Simulation summary

* HfO2 (space group Pca21, no. 29), La incorporated on the Hf sublattice, net spin 3 μB at charge +2 and 2 μB at charge +1: DFT-HSE06 (remark: the same atoms are lower as another defect; the spin is unsure; from an extrapolated curve; such values missed their lab check) structural relaxation energy of the q = +2 state from the atomic positions of the q = +1 state 1.05 eV, Huang–Rhys factor in charge state +2, starting from the geometry of charge state +1 31
* 4H-SiC (space group P63mc, no. 186), complex of N incorporated on the C sublattice and a C monovacancy, on the hexagonal site of C and the quasi-cubic site of C, net spin 1 μB at charge 0 and 0 μB at charge -1: DD-r2SCAN (remark: such values missed their lab check) structural relaxation energy of the q = 0 state from the atomic positions of the q = -1 state 0.50 eV, Huang–Rhys factor in charge state 0, starting from the geometry of charge state -1 9.8, ħΩ (charge 0, 0/-1 configuration coordinate) 46 meV, structural relaxation energy of the q = -1 state from the atomic positions of the q = 0 state 0.55 eV, Huang–Rhys factor in charge state -1, starting from the geometry of charge state 0 9.6, ħΩ (charge -1, 0/-1 configuration coordinate) 52 meV
* baddeleyite (ZrO2), Mg incorporated on the Zr sublattice, net spin 2 μB at charge +2 and 1 μB at charge +1: DD-r2SCAN (remark: the same atoms are lower as another defect; from an extrapolated curve; such values missed their lab check) structural relaxation energy of the q = +2 state from the atomic positions of the q = +1 state 1.18 eV, Huang–Rhys factor in charge state +2, starting from the geometry of charge state +1 30
* ordered Hf0.5Zr0.5O2 (space group Pc, no. 7), Ge incorporated on the Hf sublattice, net spin 1 μB at charge +1 and 0 μB at charge 0: DD-r2SCAN (remark: from an extrapolated curve; such values missed their lab check) structural relaxation energy of the q = +1 state from the atomic positions of the q = 0 state 1.32 eV, Huang–Rhys factor in charge state +1, starting from the geometry of charge state 0 41
* beta-Ga2O3 (space group C2/m, no. 12), Re incorporated on the Ga sublattice, on the Ga site with 6 O neighbours at a mean 2.00 Å, net spin 2 μB at charge +2 and 3 μB at charge +1: DD-r2SCAN (remark: such values missed their lab check) structural relaxation energy of the q = +2 state from the atomic positions of the q = +1 state 1.03 eV, Huang–Rhys factor in charge state +2, starting from the geometry of charge state +1 19, ħΩ (charge +2, +2/+1 configuration coordinate) 48 meV, structural relaxation energy of the q = +1 state from the atomic positions of the q = +2 state 1.08 eV, Huang–Rhys factor in charge state +1, starting from the geometry of charge state +2 20, ħΩ (charge +1, +2/+1 configuration coordinate) 48 meV
* ZnO, Sb incorporated on the Zn sublattice, net spin 0 μB at charge +3 and 1 μB at charge +2, in a metastable form at charge +2: DFT-r2SCAN (remark: one charge is never the lowest (negative U); such values missed their lab check) structural relaxation energy of the q = +3 state from the atomic positions of the q = +2 state 0.79 eV, Huang–Rhys factor in charge state +3, starting from the geometry of charge state +2 16, ħΩ (charge +3, +3/+2 configuration coordinate) 47 meV, ħΩ (charge +2, +3/+2 configuration coordinate) 30 meV
* GaAs, complex of Si incorporated on the As sublattice and a Ga monovacancy, net spin 0 μB at charge 0 and 1 μB at charge -1: DFT-HSE06 (remark: it has rearranged away from the named sites; the same atoms are lower as another defect; one charge is never the lowest (negative U); such values missed their lab check) structural relaxation energy of the q = -1 state from the atomic positions of the q = 0 state 0.56 eV
* BN (space group F-43m), B on N's site, net spin 0 μB at charge +4 and 1 μB at charge +3: DFT-HSE06 (remark: one charge is never the lowest (negative U); an unsure charge correction; such values missed their lab check) structural relaxation energy of the q = +4 state from the atomic positions of the q = +3 state 1.71 eV, Huang–Rhys factor in charge state +4, starting from the geometry of charge state +3 22, ħΩ (charge +4, +4/+3 configuration coordinate) 72 meV, structural relaxation energy of the q = +3 state from the atomic positions of the q = +4 state 1.75 eV, Huang–Rhys factor in charge state +3, starting from the geometry of charge state +4 23, ħΩ (charge +3, +4/+3 configuration coordinate) 74 meV